Simulation summary

| compound | space group | system | theory | remark | result |
|---|---|---|---|---|---|
| rhodium aluminide | Pm-3m | neutral rhodium vacancy defect (Vac_Rh), rich limits set by the pure elements or spontaneous vacancies, ignoring other compounds | PBEsol on r2SCAN geometries | not checked against measurements | formation energy (Rh-rich) 1.94 eV; formation energy (Al-rich) 0.00 eV |
| CH3CH(CH3)O adsorbed on the TiSi2 (131) facet terminated by silicon and titanium (C54 structure, a axis shortest, c axis longest) | - | - | optB88-vdW//rev-vdW-DF2 | the same calculation in rev-vdW-DF2 missed its lab check | formation energy (against CH4(g), H2O(g) and H2(g)) 0.01 eV |
| Al(CH3) adsorbed on Al/Co-terminated CoAl(110) precovered with 7.7 Al(CH3) per nm² | - | 0.91 nm² cell | RPBE//rev-vdW-DF2 | the same calculation in rev-vdW-DF2 missed its lab check on clean surfaces | formation energy (against Al(s), CH4(g) and H2(g)) 0.91 eV; change in adsorption energy from the clean surface (positive if weaker) 1.54 eV |
| C(ads) on Ir(111) with an existing CO coverage of 7.8 nm⁻² | - | 1.03 nm² cell | rev-vdW-DF2 | this method missed its lab check on clean surfaces | formation energy (against CH4(g) and H2(g)) 1.83 eV; change in adsorption energy from the clean surface (positive if weaker) 0.44 eV |
| Hf(HCl)CpNCl adsorbed on Hf/N-terminated HfN(100) | - | - | RPBE//rev-vdW-DF2 | the same calculation in rev-vdW-DF2 missed its lab check; some starts fell apart, so it may be short-lived | formation energy (against Hf(s), CH4(g), HCl(g), NH3(g) and H2(g)) 3.85 eV |
| CH3O(ads) on O-precovered Mo(110) with an O areal density of 8.0 × 10^14 cm⁻² | - | 1.12 nm² cell | optB88-vdW//rev-vdW-DF2 | the same calculation in rev-vdW-DF2 missed its lab check on clean surfaces | formation energy (against CH4(g), H2O(g) and H2(g)) -0.64 eV; change in adsorption energy from the clean surface (positive if weaker) 0.00 eV |
| interstitial O near the interface of GeO2 on Ge(001) | - | 7.6 Å into the Ge from interface 1, bonded to 2 Ge at charge 0, Fermi level at the VBM of Ge, against O2 molecules | HISS | one site in one model; not converged with the cell's size; not checked against measurements | formation energy (charge 0) -1.49 eV |
| SiH_ads on rhodium (100) | - | - | rev-vdW-DF2 | this method missed its lab check | formation energy (against SiH4(g) and H2(g)) -2.55 eV |
| atomic Al adsorbed on Al-terminated NiAl(100) | - | - | r2SCAN+rVV10//rev-vdW-DF2 | the same calculation in rev-vdW-DF2 missed its lab check | formation energy (against Al(s)) -0.50 eV |